Calculated properties

La3CrAlS7 (P6_3)
functional: PBEsol
E_f: -1.75 eV per atom

Ca5Au4Ge (P4/mmm), (1 1 0) slab, 7.5 Å thick
functional: PET-OMat-S (machine-learned potential)
surface energy γ: 0.51 J m-2

Au4Ag (I4/mmm), neutral Ag-on-Au antisite (next to 4 Ag and 8 Au), 25-atom cell
functional: r2SCAN
average DOS within approximately ±0.4 eV of the Fermi level: 0.247 states/eV per atom

potassium trifluorostannate(II) (R-3)
functional: LDA
theoretical lowest direct bandgap: 3.982 eV

Fe3Si4 (C2/m), (010) surface, 7.2 Å film
functional: HISS
average DOS within approximately ±0.2 eV of the Fermi level: 0.227 states/eV per atom
spin polarization P close to the Fermi level: 4.18 %
maximum local spin moment: 2.882 μB

In3Ga2Al3P8 (Pm), neutral phosphorus vacancy (V(P)) (site 4 of 8), supercell of 32 atoms
functional: TASK
remark: doubtful: the moment doesn't fit the electron count, so bands are partly filled on this k-mesh
M_tot per cell: 0.556 μB
maximum local spin moment: 0.075 μB

Cu2SiS2Se (Imm2), (010) surface, 5.5 Å film
functional: vdW-DF-cx
remark: doubtful: it includes the strain energy of another functional's geometry
surface energy γ: 0.58 J m-2

AuCu (Pm-3m), (1 1 0) slab, 8.6 Å thick
functional: r2SCAN
mean NN distance: 2.638 Å
slab thickness between the outermost nuclei: 6.644 Å
minimum atomic pair distance r_min: 2.624 Å

Si11C (Pmm2), neutral silicon vacancy (V(Si)) (site 3 of 7), silicon-rich, 48 atoms/cell
functional: r2SCAN
remark: doubtful
defect formation energy: 3.15 eV

ordered ScTe0.5S0.5 (P6_3/mmc), (11-20) slab, 7.6 Å thick
functional: r2SCAN+SOC
remark: doubtful: it includes the strain energy of another functional's geometry
surface energy γ: 0.95 J m-2

Hf2Ir2CoNiAlGa (I2_12_12_1)
functional: PBEsol
mean Ga–neighbor distance (8 nearest neighbors): 2.687 Å

Cd5ZnS3Se3 (R3), bismuth at the selenium position (Bi(Se)) (site 3 of 3), sublattice concentration 1/12
functional: TASK
M_tot per cell: 1 μB
maximum local spin moment: 0.233 μB